Crystal  Space group  System  Method  Result  expt.
rhombohedral BaTiO3  -  -  ωB97X  calculated direct band gap 9.070 eV  BaTiO3 (P4mm): smallest direct gap 3.05 eV (298 K, optical absorption)
MgV2Rh3  P4/mmm  -  HISS  D(E) averaged from about 0.2 eV below to about 0.2 eV above EF 0.560 states/eV per atom  -
Ca2YSe3  C2/m  -  hybrid DFT (HSE06)  D(E) averaged from about 0.4 eV below to about 0.4 eV above EF 0.212 states/eV per atom  -
wurtzite ZnO  P63mc  -1% uniaxial strain along [1-100]  DFT (PBEsol)  strain energy Es 0.420 meV/atom; uniaxial stress (tension positive) -1.131 GPa  -
InGa6As5Sb2  Imm2  +2% equibiaxial strain in (001)  hybrid DFT (HSE06)  calculated direct band gap 0.462 eV  -
AgY2ScC  P4/mmm  -  DFT (r2SCAN)  formation energy -0.4 eV/atom  -
MgAu2F8  C2/m  -1.5% equibiaxial strain in (001)  DFT (LDA)  calculated band gap 1.5 eV  -
MgScGe2  P4/mmm  -  AM05  formation energy -0.5 eV/atom  -